Compound & Space group & System & Functional & Remark & Result \\
\hline
zinc-blende AlAs & No. 216 & Be incorporated on the Al sublattice paired with an As-site vacancy, lowest-energy configuration for each charge state & HSE06 hybrid DFT & it may have changed its form; not checked against measurements & change in formation energy at -2% biaxial strain in the (001) plane in the most favourable orientation (charge 0) -312 meV; change in formation energy at -1% strain under uniaxial stress along [110] in the most favourable orientation (charge 0) -104 meV \\
gaseous C2F2 & - & name: difluoroacetylene & binary-encounter-Bethe (BEB) theory on G0W0 levels//ωB97X-D3(BJ) & not checked against measurements & total electron-impact ionization cross section at 12 eV 0.0863 Å²; total electron-impact ionization cross section at 15 eV 0.524 Å²; total electron-impact ionization cross section at 20 eV 1.27 Å²; total electron-impact ionization cross section at 30 eV 2.95 Å²; total electron-impact ionization cross section at 50 eV 4.75 Å²; total electron-impact ionization cross section at 70 eV 5.44 Å² \\
LaF₃(0001) slab & - & ligand transfer F* + BCl3 → Cl* + BFCl2, which hands Cl to a top La atom (originally bonded to 9 F; already with 2 Cl in place of as many F), periodic surface cell, 1.33 nm² in area & HSE06-D3(BJ)//r2SCAN+rVV10 & r2SCAN+rVV10 missed its lab check on barriers; other bonds change too; the saddle may be that of another motion & activation barrier (from the adsorbed state) 0.26 eV; transition-state energy (relative to the separated reactants) -1.08 eV; reverse barrier (from the adsorbed products) 0.20 eV \\
3C-SiC & No. 216 & Si self-interstitial, 3C polytype, charge +3, spin 1/2, about C3v symmetry, nucleus: Si with 4 C at 1.82 to 1.83 Å and 6 Si at 2.38 to 2.40 Å, part of the defect and with the most spin & HSE06 hybrid DFT & the cell is far too small for this state; the isotropic part lacks core polarization & isotropic ²⁹Si hyperfine coupling a -2.57 MHz; axial ²⁹Si hyperfine coupling b (A∥ = a + 2b) -2.33 MHz \\
gallium zinc oxide (amorphous, 2 Ga per 1 Zn) & - & Ga atom (bonded to 5 O; to 4 O without the defect; 3.68 Å from the defect) at an O vacancy with one H 3.6 Å away (charge -1; as H on metal; the missing O was bonded to 2 Ga and 1 Zn; the metals nearest to the vacant site are Ga at 1.5 Å, Ga at 1.6 Å, Zn at 2.1 Å, Ga at 3.2 Å and Ga at 3.2 Å) & HSE06 on r2SCAN geometries & such values missed their lab check; a learned potential made the glass; metals trap two of the electrons; includes a lasting rearrangement of the glass & quadrupole coupling C_Q of ⁷¹Ga 16.9 MHz \\
a single Co adatom on Ta(110) with Si in a quarter of its top layer & - & - & r2SCAN+rVV10 & this method missed its lab check on metal adatoms; the adatom is metastable, as it's lower once it enters or rearranges the surface; probably depends on the cell's size; the added element's arrangement is assumed & adsorption energy from the free atom (negative if bound) -4.889 eV \\
the reaction Ni(Me-amd)2(g) + 2 Al(CH3)3(g) → Ni(s) + 2 Al(Me-amd)(CH3)2(g) + C2H6(g) & - & Me-amd: N,N'-dimethylacetamidinate & ωB97M-V with measured sublimation enthalpies & this method missed its lab check & reaction enthalpy at 298 K -4.80 eV \\
C_i point defect near the interface of a-HfO₂ on a-InGaZn₄O₇ & - & 6.0 Å into the amorphous InGaZn4O7 from interface 2, bonded to 3 O at charge +4 & HSE06 hybrid DFT & one site in one model; shallow levels aren't counted; includes a wider rearrangement of the stack & stable charge across the gap of amorphous InGaZn4O7 4 e \\
(1̄11) surface of monoclinic HfO₂, hydroxylated with 2.3 terminal and 2.3 bridging OH per nm² & - & reaction O-TiCl3* + H2O → O-TiCl2(OH)* + HCl (co-reactant's ligand exchange; following O-H* + TiCl4 → O-TiCl3* + HCl; the grafted Ti is bonded to two O of the surface), simulation box cross-sectional area: 1.31 nm2 & r2SCAN+rVV10 & the saddle covers only part of the step & H-Cl distance at the transition state (a bond that the reaction forms) 1.85 Å; Ti-O distance at the transition state (a bond that the reaction forms) 2.08 Å; O-H distance at the transition state (a bond that the reaction breaks) 1.03 Å; Ti-Cl distance at the transition state (a bond that the reaction breaks) 3.22 Å \\
interstitial carbon at the coincidence-lattice interface between Si-terminated CoSi₂(111) and Si-terminated 3C-SiC(111) & - & 1.10 nm² of interface per solute atom, surface cell ratio 9:13, relative rotation 13.9°, residual SiC strain 1.5% / 1.5% & r2SCAN meta-GGA & not checked against measurements; an idealized interface, with no sites tried inside the SiC; it's nearly two separate defects in one place & segregation energy from its most stable form, which pushes one Co off its site into an interstice, in bulk CoSi2 (negative if bound) (most stable site) -2.00 eV \\
amorphous In-Ga-Zn-O (In:Ga:Zn = 2:2:1) & - & O atom (neighbours Ga at 1.91 Å (which has 5 O), Zn at 2.08 Å (4 O), In at 2.16 Å (6 O), In at 2.17 Å (6 O)), quenched, defect-free, sample ID 7, 1 eV broadening applied, energy calibrant: measured ZnO peak & r2SCAN with half a core hole & not checked against measurements; a learned potential made the glass & peak cross-section of the O K-edge absorption (1st of 2 peaks) 1.16 Mb; peak cross-section of the O K-edge absorption (2nd of 2 peaks) 1.05 Mb \\
surface reaction CH₃CHCHC* → CH₃CCHC* + H* over θ-CuAl₂(101) (Al/Cu termination) & - & - & rev-vdW-DF2 & the surface itself rearranges & C-H distance in the transition state (breaking bond) 1.56 Å; magnitude of the transition state's imaginary frequency (rigid slab) 1039 cm-1; net Bader charge on the adsorbate in the transition state -2.56 e; zero-point correction to the forward barrier -0.20 eV \\
surface reaction HCHO_ads → HCO_ads + H_ads on Mo(110) with 6.2 × 10¹⁴ cm⁻² of preadsorbed Br & - & slab area 1.12 × 10⁻¹⁴ cm² per cell & rev-vdW-DF2 & this method missed its lab check on clean surfaces' barriers; any barrier to entering the layer is left out & energy of the transition state relative to the gas-phase reactant -1.42 eV \\
Hf₀.₅Zr₀.₅O₂ with the monoclinic P21/c structure and dual cation substitution by La (9.38%) and V (9.38%) & - & fully relaxed, single Hf₁₃Zr₁₃La₃V₃O₆₄ SQS & r2SCAN meta-GGA & - & mean static permittivity (at fixed strain) 24.4; lowest principal static permittivity (at fixed strain) 19.1; middle principal static permittivity (at fixed strain) 25.6; highest principal static permittivity (at fixed strain) 28.4 \\
gaseous Ge(SH)2 & - & name: bis(sulfanyl)germanium & binary-encounter-Bethe (BEB) theory on G0W0 levels//ωB97X-D3(BJ) & not checked against measurements & total electron-impact ionization cross section at 10 eV 0.200 Å²; total electron-impact ionization cross section at 12 eV 1.30 Å²; total electron-impact ionization cross section at 15 eV 3.42 Å²; total electron-impact ionization cross section at 20 eV 6.63 Å²; total electron-impact ionization cross section at 30 eV 10.4 Å²; total electron-impact ionization cross section at 50 eV 12.6 Å² \\
wurtzite GaN & - & Mn incorporated on the Ga sublattice paired with a N self-interstitial, charge -1, Cs symmetry, local vibrational mode: the 3rd highest of 3, in a phonon gap & RPBE at r2SCAN's lattice & its lab check passed, but had no case like this & harmonic wavenumber 419 cm-1 \\